Q: What does r²SCAN on HSE06 geometries give for a V_Si-C_Si pair in β-SiC (3C polytype, charge -1, spin 3/2, about Cs symmetry, nucleus: C with 3 Si at 1.83 Å, 3.62 Å from the atom with the most spin) (remark: in a test radical the isotropic part was over 25% off the all-electron value)?
A: The carbon-13 contact hyperfine coupling is 58.6 MHz and the dipolar ¹³C hyperfine coupling constant T (A∥ = a_iso + 2T) is 16.7 MHz.

Q: What does DD-PBE0 on HSE06 geometries give for Zn on C's site in C [Fd-3m] (charge -1, spin 1/2, about C3v symmetry, nucleus: C with 3 C at 1.49 to 1.51 Å and 1 Zn at 1.78 Å, 2.93 Å from the atom with the most spin, mean of 3 alike)?
A: The carbon-13 contact hyperfine coupling is 5.02 MHz, the dipolar ¹³C hyperfine coupling constant T (A∥ = a_iso + 2T) is 6.30 MHz and the Voronoi atomic spin population ρ is 0.047 electrons.

Task: estimate the DD-PBE0 on HSE06 geometries result for a Si_N-C_N pair in beta-Si₃N₄ (charge +1, spin 1/2, on the N site with 3 Si at a mean 1.73 Å and the N site with 3 Si at a mean 1.73 Å, about C1 symmetry, nucleus: C with 4 Si at 1.86 to 1.88 Å, part of the defect, 1.88 Å from the atom with the most spin) (remark: this charge is never the stable one).
Answer: carbon-13 contact hyperfine coupling -4.01 MHz, dipolar ¹³C hyperfine coupling constant T (A∥ = a_iso + 2T) 0.89 MHz and Voronoi atomic spin population ρ 0.002 electrons

Q: What does DD-PBE0 on HSE06 geometries give for a Zr_Al-C_Al pair in α-Al₂O₃ (charge -1, spin 1/2, about C1 symmetry, nucleus: C with 1 O at 1.28 Å and 1 Zr at 2.24 Å, part of the defect and with the most spin) (remark: this charge is never the stable one)?
A: The carbon-13 contact hyperfine coupling is 196 MHz, the dipolar ¹³C hyperfine coupling constant T (A∥ = a_iso + 2T) is 81.3 MHz and the Voronoi atomic spin population ρ is 0.701 electrons.